compound  space group  theory  result  measured
hexagonal As₂CoMo  P6₃/mmc, #194  r2SCAN  modulus of rigidity 105 GPa; Young's modulus E 261 GPa; ν 0.25; theoretical density 8.52 g/cm3; hydrostatic bulk modulus 171 GPa; A^U 0.35  -
rhombohedral Mo₆SrTe₈  R3̄, #148  r2SCAN+rVV10  formation enthalpy -0.49 eV per atom  -
orthorhombic CCr₂Mn  Cmcm, #63  r2SCAN  net magnetic moment μ 0.00 Bohr magnetons per atom  -
orthorhombic Au₅CuY₆  Cmmm, #65  r2SCAN  unscreened Drude plasma frequency ħω_p 4.74 eV; lowest bare plasma energy over all polarisations 4.61 eV; lowest plasmon excitation energy 12.04 eV; −Re(ε)/Im(ε) at a wavelength of 633 nm 0.63; absorptance averaged over the solar spectrum in the opaque limit 38 %; daylight transmission at 10 nm thickness 55 %  -
MnNiRhSn  F-43m  r2SCAN  magnetic polarization J 0.99 T; spin polarization at the Fermi level -55 %  MnNiRhSn (L2_1 Heusler, Fm-3m): saturation moment per atom = 1.01 μB
cubic F₆K₂Ni  Fm3̄m, #225  r2SCAN+U  modulus of rigidity 13.0 GPa; Young's modulus E 33.4 GPa; ν 0.28; theoretical density 3.21 g/cm3; hydrostatic bulk modulus 25.3 GPa; A^U 0.02  -
orthorhombic Bi₂NbRh₂Sc  Pmn2₁, #31  HSE06  calculated minimum direct band gap 1.16 eV; calculated energy gap including spin-orbit interaction 0.86 eV; calculated smallest direct gap including spin–orbit coupling (SOC) 1.15 eV  -
orthorhombic Fe₂O₅Ti  Cmcm, #63  r2SCAN+U  calculated band gap 2.59 eV  band gap = 2.3 eV (pseudobrookite, single crystal, approximate value)
monoclinic AgBr₈KLa₂  P2/m, #10  r2SCAN with spin–orbit coupling  spin splitting of the valence band 0.00 meV; VB spin-splitting coefficient α 0.00 eV Å; conduction-band spin splitting 0.00 meV; conduction-band spin-splitting coefficient α 0.00 eV Å  -
orthorhombic B₄Hf₂Mn₅  Fmmm, #69  r2SCAN  B quadrupolar coupling magnitude 1.29 MHz; B NQR frequency ν_NQR (highest line) 0.738 MHz  -
CuIn3Sn  C2/m  r2SCAN  plasma frequency 6.66 eV; √⟨v_F²⟩ 10.3 ×10⁵ m/s; ρ·λ 12.0 ×10⁻¹⁶ Ω m²; ωp,min 6.17 eV; plasma frequency along the direction where it is highest 6.99 eV; ρλ product along the best axis 10.8 ×10⁻¹⁶ Ω m²  -
monoclinic La₂OS₂  P2₁/c, #14  r2SCAN  electron effective mass along [010] 1.2 mₑ; electron effective mass perpendicular to the ab plane 1.8 mₑ; me*[100] 11 mₑ  -